otherwise H-terminated diamond(111), reaction CH3* + H* → CH4(g) (recombinative desorption) at two neighbouring top atoms (C-CH3 and C-H), cell area 0.88 nm² | transition-state theory on HSE06-D3(BJ)//r2SCAN+rVV10 (remark: r2SCAN+rVV10 missed its lab check on barriers; a spin crossing wasn't calculated) | log₁₀[k(700 °C)/s⁻¹] for the barrier-crossing step: -3.3 | log₁₀[k(900 °C)/s⁻¹] for the barrier-crossing step: 0.0 | log₁₀[k(1100 °C)/s⁻¹] for the barrier-crossing step: 2.3
monoclinic O2Zr (space group P21/c, #14), tantalum-scandium pair (Ta_Zr–Sc_Zr), charge +1, spin 1/2, about C1 symmetry, nucleus: O with 3 Zr at 2.05 to 2.20 Å, 2.71 Å from the atom with the most spin | HSE06 | principal component of A(¹⁷O) with the smallest absolute value: -0.92 MHz | ¹⁷O HFC principal value A_ii (second largest in magnitude): -1.35 MHz | ¹⁷O principal hyperfine coupling constant (largest in magnitude): -29.1 MHz | core contribution to the ¹⁷O Fermi contact term: 7.84 MHz
Ir(C5H7O2)3 adsorbed on Si-modified Ir(211) (2.2 Si adatoms per nm²), 1.82 nm² cell, acac: acetylacetonate | r2SCAN+rVV10//rev-vdW-DF2 (remark: the same calculation in rev-vdW-DF2 missed its lab check on clean surfaces) | energy of adsorption (negative = exothermic): -3.72 eV | shift in adsorption energy vs. the clean surface (positive if weaker): 0.27 eV
slab model of the monoclinic ZrO2 (001) surface (P21/c, free-standing, 6 cation layers), 2x1 cell, bare film, Ga-doped at 2 Zr sites with 1 O vacancy, cell area 54 Å², dopants in the 2nd cation layer | one-shot HSE06 on r2SCAN+rVV10 orbitals and geometries (remark: the same calculation in r2SCAN+rVV10 missed its lab check; the doped film is only metastable; the doped film is only metastable with the dopants in the middle) | Ga segregation energy relative to the film center, negative when favorable: -0.360 eV per Ga
the aqueous cleavage of the Si-C bond of Si(OH)F2-CH2SiH3 (a cluster model of SiC or SiCO) by F⁻ with NH4⁺, 3 further explicit waters, etchant at 1 mol/L, its parts already together, associative path | ωB97M-V/SMD//B3LYP-D4 (remark: this method missed its lab check; B3LYP-D4 and ωB97M-V disagree, so the saddle may be misplaced) | gas-phase electronic energy term in the Gibbs free energy barrier ΔG‡ at 25 °C: 81.8 kJ mol⁻¹ | continuum solvation contribution to the Gibbs energy of activation at 25 °C: -10.0 kJ mol⁻¹ | ZPE correction to the activation free energy at 25 °C: 3.3 kJ mol⁻¹ | thermal enthalpy contribution to the Gibbs free energy of activation at 25 °C: -3.8 kJ mol⁻¹ | −TΔS contribution to ΔG‡ at 25 °C: 64.3 kJ mol⁻¹
HfS2(1L)/Ga2S3(1L) stack (polar Ga2S3, α-In2Se3 prototype), (1×1)/(1×1) cell, lattice mismatch taken up by the polar layer, its dipole and fourfold-coordinated side facing HfS2 | rev-vdW-DF2 (remark: not checked against measurements; this method probably binds layers somewhat too strongly) | interlayer BE: 17.73 meV/Å^2
OZn, iridium replacing zinc (Ir_Zn), net spin moment: 0 μB for charge +3, 1 μB for charge +2 | HSE06 + one-dimensional multiphonon theory (remark: from an extrapolated curve; other routes probably dominate; such values missed their lab check badly, and real capture can be far faster) | electron-capture cross section of the +3 charge state at 300 K, direct multiphonon process: 2.1e-16 cm² | electron-capture cross section of the +3 charge state at 150 K, direct multiphonon process: 1.6e-16 cm² | electron-capture cross section of the +3 charge state at 450 K, direct multiphonon process: 2.5e-16 cm² | electron trapping coefficient at 300 K via direct multiphonon emission, trap charge state +3 prior to capture: 5e-09 cm³/s | local Arrhenius activation energy of the electron-capture cross-section σ_n at about 300 K, trap charge +3 before capture: 0.01 eV
gaseous HCOF, name: formyl fluoride | G0W0@ωB97X-D3(BJ)//ωB97X-D3(BJ) | electron binding energy of occupied level 1, numbered downward from the highest with degenerate levels taken together: 12.8 eV | electron binding energy of occupied level 2, numbered downward from the highest with degenerate levels taken together: 14.6 eV | electron binding energy of occupied level 3, numbered downward from the highest with degenerate levels taken together: 15.6 eV | electron binding energy of occupied level 4, numbered downward from the highest with degenerate levels taken together: 17.8 eV | electron binding energy of occupied level 5, numbered downward from the highest with degenerate levels taken together: 17.9 eV | electron binding energy of occupied level 6, numbered downward from the highest with degenerate levels taken together: 19.8 eV
a-InGaZnO (In:Ga:Zn = 3:2:1), O atom (bonded to 3 In; 2.92 Å from the defect) at an O vacancy holding one H (charge +1; as H on metal; the missing O was bonded to 4 In; nearest metals In at 2.0 Å, In at 2.2 Å, In at 2.2 Å, In at 2.3 Å and Ga at 3.3 Å) | r²SCAN (remark: not checked against measurements; a learned potential made the glass; without the cell's charged background, about 0.2 eV higher per unit of positive charge; with the core hole its sign may differ) | initial-state O 1s core-level shift (CLS) from the mean O binding energy in the defect-free film: -0.19 eV | initial-state contribution to the O 1s binding energy shift, referenced to the same atom with no defect present: 0.21 eV
amorphous CaMgSi2O6, reaction Si-O + HF → Si-F + H-O of one molecule with one Si-O bond, at the bond with the lowest transition state found | PBE0-D3(BJ) on r2SCAN+rVV10 geometries (remark: barely checked against measurements; a learned potential made the glass; probably about 0.2 eV too low, to judge by coupled cluster on molecules; the search is unsure in glasses with a metal; the molecule may have easier ways to react; the attacked bond doesn't fully break; includes the molecule's move from another atom, where it may react more easily) | activation energy relative to the molecule's lowest-energy state next to the bond: 0.09 eV
amorphous In-Zn oxide (In:Zn = 1:3), O atom (neighbours Zn at 1.89 Å (which has 3 O), Zn at 2.07 Å (4 O), In at 2.17 Å (6 O), In at 2.26 Å (5 O); 2.56 Å from the defect) at an O vacancy (charge +2; the missing O was bonded to 1 In and 3 Zn; nearest metals Zn at 2.2 Å, Zn at 2.2 Å, In at 2.6 Å, Zn at 2.6 Å and Zn at 3.5 Å) | HSE06 on r2SCAN geometries (remark: such values missed their lab check; a learned potential made the glass) | ¹⁷O NMR quadrupolar coupling parameter C_Q: -3.41 MHz | electric field gradient asymmetry parameter: 0.42
amorphous In-Zn-O with In:Zn = 1:1, O atom (bonded to 2 In and 2 Zn; 2.92 Å from the defect) at interstitial H (charge -1; as a hydroxyl; nearest metals Zn at 2.4 Å, Zn at 2.5 Å, Zn at 2.6 Å, Zn at 2.8 Å and In at 3.3 Å) | LAK on r2SCAN geometries (remark: such values missed their lab check; a learned potential made the glass; it may ionize in a larger cell; metals trap two of the electrons, and in HSE06 such forms are almost never as stable as charge +1) | ¹⁷O NMR quadrupolar coupling parameter C_Q: 2.45 MHz
ferroelectric LiTaO3 (space group R3c), Zr on Ta's site | DD-RSH-CAM | Zr dopant offset from the lattice site at q = +3: 0.17 Å
clean Ru(0001) surface, band of the Ti-Cl stretch of Cl bonded to Ti (mixed with the symmetric Ru-Ti stretch of Ti bonded to Cl and three Ru; one mode per cell) at the reacting site after the step TiCl2* → TiCl* + Cl* (earlier: TiCl4 dissociates at its bond to Cl, then the fragment gives Cl to the face), 1.0 nm² surface cell | PBEsol (remark: such values missed their lab check in r2SCAN+rVV10; the product may have lower forms) | harm. freq.: 451 cm^-1
4H-CSi, vacancy-sulfur pair (V_Si–S_C), 4H polytype, charge -1, spin 1/2, on the hexagonal site of C and the quasi-cubic site of Si, about C1 symmetry, nucleus: C with 4 Si at 1.88 to 1.90 Å, 2.9 Å from the atom with the most spin | HSE06 | carbon-13 contact hyperfine coupling: 19.0 MHz | dipolar part of the ¹³C hyperfine interaction, (A∥ − A_iso)/2: 4.23 MHz | spin-up minus spin-down electron count in the atom's Voronoi cell: 0.039 electrons | site-projected net spin of s character (PAW sphere): 0.003 electrons | spin-up minus spin-down p occupation in the atom's PAW sphere: 0.021 electrons
(100)-oriented NiO with a clean surface, etch step *OH + *OH → *O + H2O(g) (H2O forming from OH and a neighbouring OH; once the site has reacted with 2 HBr), 1.38 nm² supercell | transition-state theory on ωB97M-V//r2SCAN+rVV10 (remark: not checked against measurements; no Hubbard U; the initial surface may have a lower form) | log10[k(25 °C)/s⁻¹] for crossing the barrier: -22.0 | log10[k(250 °C)/s⁻¹] for crossing the barrier: -6.9 | log10[k(600 °C)/s⁻¹] for crossing the barrier: 1.1
reaction MoO2(acac)2* → MoO2(acac)* + acac* on Mo(321), acac: acetylacetonate | RPBE//rev-vdW-DF2 (remark: the barrier may be far too high, as the path may not begin at the reactant's lowest pose; no saddle, as the path falls straight to the products; the top lies below the separated reactants or products) | E_max(proposed path) − E(adsorbed reactant): -0.06 eV | barrier along the proposed path, relative to the gas-phase reactant: -3.60 eV
a-InGaZnO (In:Ga:Zn = 2:1:2), O atom (bonded to 2 In and 2 Zn; 3.95 Å from the defect) at interstitial H (charge -1; as a hydroxyl; nearest metals Zn at 2.3 Å, Zn at 2.4 Å, In at 2.4 Å, Zn at 2.5 Å and Ga at 3.3 Å) | r²SCAN (remark: such values missed their lab check; a learned potential made the glass; it may ionize in a larger cell; metals trap two of the electrons, and in HSE06 such forms are almost never as stable as charge +1) | ¹⁷O NMR quadrupolar coupling parameter C_Q: -1.68 MHz | electric field gradient asymmetry parameter: 0.56
α-cristobalite SiO2(101) with 4.9 single Si-OH groups per nm², reaction O-SnMe(NMe2)2* + O3 → O-Sn(NMe2)2(OOOMe)* (oxidant's insertion; following O-H* + SnMe(NMe2)3 → O-SnMe(NMe2)2* + HNMe2; the grafted Sn is bonded to one O of the surface), 1.63 nm² supercell | r2SCAN+rVV10 | ZPE contribution to the overall reaction energy, from the separated reactants to the product: 0.15 eV
an extra Ag atom in amorphous La2Si2O7, Fermi level at mid-gap | r2SCAN+rVV10 on r2SCAN geometries (remark: not checked against measurements; a learned potential made the glass) | q of the most stable charge state: 1 e
bare β-Ga2O3(010), band of the antisymmetric C-H stretch of CH3 bonded to N (the higher in wavenumber of 2 such; 2 modes per cell) at the reacting site after the step SiMe3(NMe2) → SiMe3* + NMe2*, 1.4 nm² cell | rev-vdW-DF2 (remark: the product may have lower forms) | average bond length for the stretching mode: 1.097 Å
ordered Hf0.5Zr0.5O2 (space group Pc, #7), tantalum-nitrogen pair (Ta_Hf–N_O), polar orthorhombic phase, Hf and Zr in alternate (001) planes, charge -1, spin 1/2, on the O site with 2 Hf and 2 Zr at a mean 2.19 Å, about C1 symmetry, nucleus: Zr with 7 O at 2.04 to 2.25 Å, 3.46 Å from the atom with the most spin | DD-PBE0 on HSE06 geometries (remark: not checked against measurements) | ⁹¹Zr quadrupole coupling constant C_Q: -17.4 MHz
amorphous Ga-Zn-O with Ga:Zn = 2:1, metal atom (of those within 4 Å) whose 1s level changes most at interstitial H (charge +1) | LAK ΔSCF on r2SCAN geometries (remark: not checked against measurements; a learned potential made the glass; without the cell's charged background, about 0.2 eV higher per unit of positive charge; some sites include a lasting rearrangement of the glass) | Zn 2p binding energy minus its mean value in the defect-free film (minimum over 13 Zn sites): -0.31 eV | highest Zn 2p core-level shift among 13 Zn sites, relative to the mean Zn 2p binding energy of the defect-free film: 0.84 eV
a-InGaZnO (In:Ga:Zn = 4:1:1), Zn atom (bonded to 4 O; 2.33 Å from the defect) at interstitial H (charge +1; as a hydroxyl; nearest metals Zn at 2.3 Å, Ga at 2.5 Å, In at 2.6 Å, In at 3.4 Å and In at 3.4 Å) | HSE06 on r2SCAN geometries (remark: such values missed their lab check; a learned potential made the glass; includes a lasting rearrangement of the glass) | ⁶⁷Zn quadrupole coupling C_Q (eQV_zz/h): 30.6 MHz
Ta on Zr's site in amorphous Zr41Si11N48, mean over sites | RPBE on r2SCAN geometries (remark: not checked against measurements; a learned potential made the glass; the electronic state varies in some hops; sites were chosen for an easy hop of the host's atom) | E_m (hop into adjacent Zr vacancy): 2.09 eV | vacancy-hop activation energy relative to Zr self-diffusion (migration barrier difference minus binding energy): 0.24 eV
the reaction RhCp(CO)2* + O* → Rh(cyclo[CCHCHCHCH])(CO)2* + OH* on Rh(211) precovered with 7.9 O per nm², 1.78 nm² cell | optB88-vdW//rev-vdW-DF2 (remark: the same calculation in rev-vdW-DF2 missed its lab check on clean surfaces' barriers; the layer rearranges into a higher form than its reference, and a lower one may exist; an adsorbate's ring lies on the surface, and has nearly left its metal; the barrier may be too high, as the path starts above the reactants' lowest state) | E_a relative to separately adsorbed reactants: 1.69 eV
NbSi2 (space group P6222, #180), hydrogen interstitial migration | RPBE on rescaled r2SCAN geometries (remark: not checked against measurements) | classical migration barrier in the [001] direction (no zero-point correction): 0.43 eV | diffusion barrier along [001] with r2SCAN zero-point correction: 0.42 eV
Si2Zr (space group Cmcm, #63), one Cl atom captured by the Zr monovacancy, Cl in V_Zr (3 Zr, 7 Si nearby), displaced host Si, solution energy with vacancy formation, Cl from HCl, H2 released, μ_Zr = elemental Zr | r2SCAN+rVV10 on rescaled r2SCAN geometries (remark: not checked against measurements) | solution energy E_sol excluding zero-point energy: 6.11 eV | ZPE-corrected solution energy (ZPE from r2SCAN): 6.09 eV
O vacancy decorated with 2 H atoms near the amorphous HfO2/amorphous SiO2 interface, in the amorphous HfO2, 1.2 Å away from interface 1 | HSE06 (remark: one site in one model; not checked against measurements) | binding energy against dissociation into 2 free H atoms (positive = bound), with charge 0 conserved: 5.77 eV | E_bind(2 H) referenced to free atoms, positive for binding, at E_F = E_C of a-HfO2: 5.77 eV
isolated Zn adatom on O-terminated TiN(111) (a full O monolayer in place of the next N layer) | r2SCAN+rVV10 (remark: this method missed its lab check on barriers; an idealized termination) | lowest-barrier direction's hop activation energy: 0.001 eV
InP, diffusion of the Ca_In-V_In complex, path: the lowest for long-range travel, charge -4 | r²SCAN (remark: the pair may not be bound; a rival form or path lies close; this method missed its lab check) | migration volume (positive if pressure raises the barrier): -4.5 Å³ | lowest slope of migration energy vs. tensile biaxial strain in the (001) plane among hop orientations: -41 meV/% | strain derivative of the migration barrier for biaxial strain in the (001) plane (tensile positive), maximum over orientations: 103 meV/% | min. dE_m/dε over orientations (uniaxial stress ∥ [110], tensile ε > 0): -24 meV/% | max. dE_m/dε over orientations (uniaxial stress ∥ [110], tensile ε > 0): 90 meV/%
the reaction AlH3* → AlH2* + H* on Al-terminated Ni2Al3(10-11) | rev-vdW-DF2 (remark: this method puts whole depositions too far uphill) | Δ_rE for separately adsorbed species: 0.01 eV